Simulation summary

1. gas-phase dissociative ionization e⁻ + SiMe3(O2CH) → SiMe2(O2CH) + CH3⁺ + 2 e⁻: PBE0-D3(BJ)//ωB97X-D3(BJ) (remark: not checked against measurements) thermochemical reaction threshold ΔE(0 K) 13.82 eV
2. the gas-phase dissociative ionization e⁻ + GaMe(O2CH) → GaMe⁺ + O2CH + 2 e⁻: ωB97M-V//ωB97X-D3(BJ) (remark: not checked against measurements) thermochemical reaction threshold ΔE(0 K) 10.96 eV
3. gas-phase dissociative electron attachment e⁻ + TiPhCl3 → TiCl3⁻ + Ph: B2GP-PLYP-D3(BJ)//ωB97X-D3(BJ) (remark: not checked against measurements) thermochemical reaction threshold ΔE(0 K) 0.93 eV
4. electron-attachment-induced cleavage of vapor-phase RuOI into neutral RuO and the atomic iodine anion: CCSD(T)//ωB97X-D3(BJ) (remark: not checked against measurements; some of this molecule's thresholds have a large triples correction; a ground state's spin is unsure) thermochemical reaction threshold ΔE(0 K) -0.43 eV
5. the gas-phase dissociative electron attachment e⁻ + CFClBr → CFBr + Cl⁻: PBE0-D3(BJ)//ωB97X-D3(BJ) (remark: not checked against measurements) thermochemical reaction threshold ΔE(0 K) -0.68 eV
6. ionizing electron–GaCl$_{2}$(NH$_{3}$) collision producing GaCl$_{2}$ + NH$_{3}$⁺ + 2e in the gas phase: r²SCAN-D4//ωB97X-D3(BJ) (remark: not checked against measurements) thermochemical reaction threshold ΔE(0 K) 10.90 eV
7. gas-phase dissociative ionization e⁻ + SiMe(CF3) → SiMe⁺ + CF3 + 2 e⁻: r²SCAN-D4//ωB97X-D3(BJ) (remark: not checked against measurements) thermochemical reaction threshold ΔE(0 K) 10.05 eV
8. electron-impact ion-pair formation from gas-phase (CF$_{3}$)$_{2}$CHOH giving rearranged CF$_{3}$CH(O)CF$_{3}$⁺ and H⁻, parent molecule: hexafluoroisopropanol: r²SCAN-D4//ωB97X-D3(BJ) (remark: not checked against measurements) thermochemical reaction threshold ΔE(0 K) 11.94 eV
9. e + NH$_{2}$I → I + NH$_{2}$+ + 2e (dissociative ionization, gas phase): B2GP-PLYP-D3(BJ)//ωB97X-D3(BJ) (remark: not checked against measurements) thermochemical reaction threshold ΔE(0 K) 12.81 eV
10. gas-phase EI fragmentation pathway ZrF$_{2}$Cl + e⁻ → ZrF$_{2}$ + Cl⁺ + 2e⁻: CCSD(T)//ωB97X-D3(BJ) (remark: not checked against measurements; a ground state's spin is unsure) thermochemical reaction threshold ΔE(0 K) 18.29 eV
11. gas-phase dissociative ionization e⁻ + AlMe2(SH) → AlMe2 + SH⁺ + 2 e⁻: B2GP-PLYP-D3(BJ)//ωB97X-D3(BJ) (remark: not checked against measurements) thermochemical reaction threshold ΔE(0 K) 14.45 eV
12. e + HfClBr → Cl + HfBr+ + 2e (dissociative ionization, gas phase): B2GP-PLYP-D3(BJ)//ωB97X-D3(BJ) (remark: not checked against measurements) thermochemical reaction threshold ΔE(0 K) 12.17 eV
13. polar dissociation of an isolated AlCl(NCO) molecule to Al(NCO)⁺ and Cl⁻ by electron impact: CCSD(T)//ωB97X-D3(BJ) (remark: not checked against measurements) thermochemical reaction threshold ΔE(0 K) 8.63 eV
14. electron-impact cracking of In(O$_{2}$CH)$_{2}$ gas to In(O$_{2}$CH)⁺ + O$_{2}$CH + 2e⁻: ωB97M-V//ωB97X-D3(BJ) (remark: not checked against measurements) thermochemical reaction threshold ΔE(0 K) 11.32 eV
15. the gas-phase dissociative electron attachment e⁻ + CHF2CF2CH2F → CHF2CF2⁻ + CH2F, parent molecule: 1,1,2,2,3-pentafluoropropane: B2GP-PLYP-D3(BJ)//ωB97X-D3(BJ) (remark: not checked against measurements) thermochemical reaction threshold ΔE(0 K) 2.40 eV
16. the gas-phase ion-pair formation e⁻ + AlF(OH) → Al(OH)⁺ + F⁻ + e⁻: ωB97M-V//ωB97X-D3(BJ) (remark: not checked against measurements) thermochemical reaction threshold ΔE(0 K) 10.14 eV